MnSeO3 (Pnma, #62), (100) face, 6.0 Å thick layer | DFT-PBEsol (remark: not the ground state) | maximum site-projected spin moment 3.936 μ_B